* In1 O3 Sc1 [P63/mmc], mobile electrons: r2SCAN + spin-orbit coupling thermopower S with 1e+18 carriers/cm³ at 600 K -437 μV K⁻¹, thermopower S with 1e+19 carriers/cm³ at 600 K -244 μV K⁻¹, thermopower S with 1e+20 carriers/cm³ at 600 K -91 μV K⁻¹
* Li7 Nb1 O6 [R3]: DFT (r2SCAN) dE_g/dT due to thermal expansion at 300 K -0.07 meV/K, ΔEg from zero-point lattice expansion -27 meV, lattice-expansion term of the band-gap renormalisation at 300 K -38 meV
* KLiBeF4 [P63]: DFT (r2SCAN) (remark: signs depend on the cell's orientation) piezoelectric constant e14 0.03 C m⁻², piezoelectric constant e15 0.06 C m⁻², piezoelectric constant e31 0.06 C m⁻², piezoelectric constant e33 -0.21 C m⁻²
* Au1 Pd1 Si2 Y1 [I-4m2]: DFT (r2SCAN) electrical resistivity along the a axis at 300 K 17 μΩ·cm, resistivity parallel to c at 300 K 8.9 μΩ·cm
* BaTaSbO6 [P-31c], at 300 K: DFT (r2SCAN) κL 4.4 W/(m K), isotopically pure κph 4.4 W/(m K), κL at 100 nm grain size 3.4 W/(m K), thermal diffusivity α (lattice only) 2.2 mm²/s, volumetric heat capacity at constant volume 1.99 MJ/(m³ K), specific-heat-weighted anharmonic phonon linewidth in percent of frequency 1.5
* LiSrAs [Pnma]: DFT (r2SCAN) E_above_hull 0.0 meV/atom, cohesive energy (E_coh) 3.29 eV atom⁻¹, density ρ 4.04 g/cm³
* β-GeSe2 [P21/c]: r2SCAN+rVV10 one-dimensional r.m.s. amplitude of vibration of germanium atoms at 0 K 0.045 Å, one-dimensional r.m.s. amplitude of vibration of selenium atoms at 0 K 0.052 Å
* Li4 Pt3 Si1 [R32], holes: HSE06 + spin-orbit coupling thermopower S with 1e+18 carriers/cm³ at 600 K 3 μV K⁻¹, thermopower S with 1e+19 carriers/cm³ at 600 K 3 μV K⁻¹, thermopower S with 1e+20 carriers/cm³ at 600 K 4 μV K⁻¹, thermopower S with 1e+21 carriers/cm³ at 600 K 6 μV K⁻¹